Computed values

formula, space group, theory, result, experiment
Ti2In2O7, "C2/m, monoclinic", Boltzmann equation in r2SCAN, "share of the lattice thermal conductivity that is tunnelling between modes at 300 K by the Boltzmann equation in r2SCAN 6.47 %; ratio of the lattice thermal conductivity in r2SCAN at 300 K in the best direction to that in the worst 1.12; lattice thermal conductivity in r2SCAN at 300 K in the worst direction 5.81 W/(m K); mean width of the phonons, as a share of their frequency, in r2SCAN at 300 K 3.2 %; mean lattice thermal conductivity at 300 K by the Boltzmann equation in r2SCAN 6.13 W/(m K)", -
Sc2SiTe, "R-3m, rhombohedral", Boltzmann equation in r2SCAN, "share of the lattice thermal conductivity that is tunnelling between modes at 300 K by the Boltzmann equation in r2SCAN 1.00 %; mean width of the phonons, as a share of their frequency, at 300 K by the Boltzmann equation in r2SCAN 0.80 %", -
ZnSbO2Cl, P21/m, Boltzmann equation in r2SCAN+rVV10, "share of the lattice thermal conductivity that is tunnelling between modes at 300 K by the Boltzmann equation in r2SCAN 11.76 %; ratio of the best direction's lattice thermal conductivity to the worst's at 300 K by the Boltzmann equation in r2SCAN 4.06; lattice thermal conductivity in its worst direction at 300 K by the Boltzmann equation in r2SCAN 1.11 W/(m K); mean width of the phonons, as a share of their frequency, at 300 K by the Boltzmann equation in r2SCAN 5.94 %; mean lattice thermal conductivity at 300 K by the Boltzmann equation in r2SCAN 3.31 W/(m K)", -
AlGaP2, "P-4m2, tetragonal", Boltzmann equation in r2SCAN, "share of the lattice thermal conductivity that is tunnelling between modes at 300 K by the Boltzmann equation in r2SCAN 0.10 %; ratio of the best direction's lattice thermal conductivity to the worst's at 300 K by the Boltzmann equation in r2SCAN 1.32; lattice thermal conductivity in its worst direction at 300 K by the Boltzmann equation in r2SCAN 43.31 W/(m K); mean width of the phonons, as a share of their frequency, at 300 K by the Boltzmann equation in r2SCAN 0.44 %; mean lattice thermal conductivity at 300 K by the Boltzmann equation in r2SCAN 52.59 W/(m K); mean lattice thermal conductivity in r2SCAN at 300 K in grains of 20 nm 7.5 W/(m K)", -
Ag2ZnSnTe4, I-4, Boltzmann equation in r2SCAN, "share of the lattice thermal conductivity that is tunnelling between modes at 300 K by the Boltzmann equation in r2SCAN 4.71 %; ratio of the best direction's lattice thermal conductivity to the worst's at 300 K by the Boltzmann equation in r2SCAN 1.02; lattice thermal conductivity in its worst direction at 300 K by the Boltzmann equation in r2SCAN 1.66 W/(m K); mean width of the phonons, as a share of their frequency, in r2SCAN at 300 K 3.9 %; mean lattice thermal conductivity at 300 K by the Boltzmann equation in r2SCAN 1.69 W/(m K)", -
YInO3, P63cm, Boltzmann equation in r2SCAN, "share of the lattice thermal conductivity that is tunnelling between modes at 300 K by the Boltzmann equation in r2SCAN 4.37 %; ratio of the best direction's lattice thermal conductivity to the worst's at 300 K by the Boltzmann equation in r2SCAN 1.10; lattice thermal conductivity in its worst direction at 300 K by the Boltzmann equation in r2SCAN 12.12 W/(m K); mean width of the phonons, as a share of their frequency, at 300 K by the Boltzmann equation in r2SCAN 1.76 %; mean lattice thermal conductivity at 300 K by the Boltzmann equation in r2SCAN 12.52 W/(m K)", -
Zn2TaN3, Cmc21, Boltzmann equation in r2SCAN, "share of the lattice thermal conductivity that is tunnelling between modes at 300 K by the Boltzmann equation in r2SCAN 0.81 %; ratio of the best direction's lattice thermal conductivity to the worst's at 300 K by the Boltzmann equation in r2SCAN 1.17; lattice thermal conductivity in r2SCAN at 300 K in the worst direction 21.4 W/(m K); mean width of the phonons, as a share of their frequency, at 300 K by the Boltzmann equation in r2SCAN 0.82 %; mean lattice thermal conductivity at 300 K by the Boltzmann equation in r2SCAN 22.82 W/(m K)", -
GaCdAgTe3, "Cm, monoclinic", Boltzmann equation in r2SCAN+rVV10, "share of the lattice thermal conductivity that is tunnelling between modes at 300 K by the Boltzmann equation in r2SCAN 4.00 %; ratio of the best direction's lattice thermal conductivity to the worst's at 300 K by the Boltzmann equation in r2SCAN 1.32; lattice thermal conductivity in its worst direction at 300 K by the Boltzmann equation in r2SCAN 1.42 W/(m K); mean width of the phonons, as a share of their frequency, at 300 K by the Boltzmann equation in r2SCAN 3.40 %; mean lattice thermal conductivity at 300 K by the Boltzmann equation in r2SCAN 1.60 W/(m K)", -
TiLaSbO6, "P312, trigonal", Boltzmann equation in r2SCAN, "share of the lattice thermal conductivity that is tunnelling between modes at 300 K by the Boltzmann equation in r2SCAN 4.90 %; ratio of the best direction's lattice thermal conductivity to the worst's at 300 K by the Boltzmann equation in r2SCAN 1.24; lattice thermal conductivity in its worst direction at 300 K by the Boltzmann equation in r2SCAN 4.28 W/(m K); mean width of the phonons, as a share of their frequency, in r2SCAN at 300 K 2.0 %; mean lattice thermal conductivity in r2SCAN at 300 K 4.96 W/(m K)", -
X1-LSO, -, Boltzmann equation in r2SCAN, "share of the lattice thermal conductivity that is tunnelling between modes at 300 K by the Boltzmann equation in r2SCAN 10.42 %; ratio of the best direction's lattice thermal conductivity to the worst's at 300 K by the Boltzmann equation in r2SCAN 1.73; lattice thermal conductivity in its worst direction at 300 K by the Boltzmann equation in r2SCAN 2.72 W/(m K); mean width of the phonons, as a share of their frequency, at 300 K by the Boltzmann equation in r2SCAN 1.97 %; mean lattice thermal conductivity in r2SCAN at 300 K 3.78 W/(m K)", "Lu2SiO5 (monoclinic, C2/c): thermal conductivity 4.9 W/(m K) (single crystal, 303 K, undoped)"
SiTe, Cmc21, Boltzmann equation in r2SCAN+rVV10, "share of the lattice thermal conductivity that is tunnelling between modes at 300 K by the Boltzmann equation in r2SCAN 0.00 %; ratio of the lattice thermal conductivity in r2SCAN with dispersion forces at 300 K in the best direction to that in the worst 8.8; lattice thermal conductivity in its worst direction at 300 K by the Boltzmann equation in r2SCAN 1.58 W/(m K); mean width of the phonons, as a share of their frequency, in r2SCAN with dispersion forces at 300 K 0.8 %; mean lattice thermal conductivity at 300 K by the Boltzmann equation in r2SCAN 9.58 W/(m K)", -